DFT results

Formula & Symmetry & System & Method & Result \\
\hline
LiV$_{3}$O$_{6}$ & R3 & - & DFT-r2SCAN & crystal density 4.45 g/cm^3; energy above the convex hull of competing phases 34 meV/atom; E$_{coh}$ per atom 5.87 eV/atom \\
VFeCo$_{4}$Ga$_{2}$ & R$\bar{3}$m & - & DFT-r2SCAN & modulus of rigidity 102 GPa; E 261 GPa \\
Ag$_{2}$BeSiS$_{4}$ & I$\bar{4}$ & - & DFT-r2SCAN & enthalpy of formation -0.7 eV/atom \\
SrMg$_{3}$Si$_{4}$O$_{12}$ & C2 & - & DFT-r2SCAN & crystal density 3.47 g/cm^3; energy above the convex hull of competing phases 32 meV/atom; E$_{coh}$ per atom 6.08 eV/atom \\
Nb$_{2}$Co & I4/mcm & elements: metals & DFT-r2SCAN & minimum anti-site pair energy 2.51 eV \\
Li$_{3}$CuV$_{4}$O$_{12}$ & C2 & - & the RPA on the volume (on r2SCAN's orbitals) & equilibrium volume V$_{0}$ within the random phase approximation (RPA) 11.75 A^3/atom \\
Sn$_{5}$Se$_{7}$ & C2/m & - & r2SCAN+rVV10 & net magnetization 0.0 μB per atom \\
Sc$_{5}$Te$_{2}$ & Cmcm & spin-restricted & DFT-r2SCAN & volume per atom 23 A^3/atom \\
YAsS4 & P-1 & - & r2SCAN+rVV10 & net magnetization 0.0 μB per atom \\
FeCo$_{6}$ & C2/m & - & r2SCAN+DMFT at 600 K with a fixed double counting & magnetic-ion contribution to the states at the poorer edge of the DMFT gap (0 if there is no gap or a wide band sets it) 0.00 %; DMFT average long-lived local moment per Fe atom 2.24 μ_B \\
Ga$_{3}$Te & R$\bar{3}$m & - & r2SCAN+rVV10 & volume per atom 22 A^3/atom \\
delafossite CuGaO$_{2}$ & - & - & AFQMC on cohesion (against r2SCAN) & ΔE$_{coh}$ (AFQMC − DFT) -0.01 eV/atom \\